First-principles data

At the r²SCAN+rVV10 level, amorphous aluminum germanium silicon oxide (Al0.51Ge0.28Si0.21O1.745) (remark: a learned potential made the glass) shows a ρ of 3.276 g/cm3, an E of 99.3 GPa, an average coordination number of the cations of 4.38, a bond length (mean) of 1.764 Å and a formation energy E_f of -2.68 eV per atom.
At the r2SCAN level, amorphous zinc tin aluminum tungsten oxide (Zn0.46Sn0.23Al0.17W0.14O1.595) (remark: a learned potential made the glass) shows a static dielectric constant of 13.7.